First-principles data

Crystal	Space group	Functional	Plasma frequency ω_p of the free electrons [eV]
BiIrMg	#216	r2SCAN, from the optical spectrum	5.62